First-principles data

Compound, Functional, Result
Pm-3m LaZn(110) on Im-3 IrSb3(110), r2SCAN+rVV10, shortest nearest-neighbour distance across the interface 2.54 Å
"TmMg (110) on a La₂TiO₅ (010) substrate, coincidence cell 2", r2SCAN+rVV10, shortest nearest-neighbour distance across the interface 2.12 Å; interfacial dipole energy 2.10 eV
IrSb₃ (110) on a Mg₂Si (110) substrate, r2SCAN+rVV10, shortest nearest-neighbour distance across the interface 2.36 Å
Ag (111) on a Cs₂PtC₂ (101̄0) substrate, r2SCAN+rVV10, shortest nearest-neighbour distance across the interface 3.49 Å; interfacial dipole energy 2.74 eV
NbAu₂ (101̄1) on an InSb (110) substrate, r2SCAN+rVV10, shortest nearest-neighbour distance across the interface 2.63 Å; interfacial dipole energy 0.590 eV
RuAl (100) on a NaInS₂ (101̄4) substrate, r2SCAN+rVV10, shortest nearest-neighbour distance across the interface 2.24 Å; interfacial dipole energy 0.735 eV
Ni₂Ge (001) on a t-ZrO₂ (100) substrate, r2SCAN+rVV10, shortest nearest-neighbour distance across the interface 1.94 Å; interfacial dipole energy 1.12 eV
ZrW₂ (111) on a RuTe₂ (111) substrate, r2SCAN+rVV10, shortest nearest-neighbour distance across the interface 2.67 Å; interfacial dipole energy 0.377 eV